DFT results

compound, symmetry, method, remark, bulk over shear modulus, longitudinal sound speed [km/s], transverse sound speed [km/s], mean sound speed [km/s], Debye temperature [K], minimum lattice thermal conductivity [W/(m K)]
monoclinic Cu11 Ni1 Y1, "C2/m, #12", r²SCAN, "metallic, and in good metals electrons carry most of the heat", 2.74, 5.01, 2.48, 2.79, 355, 1.0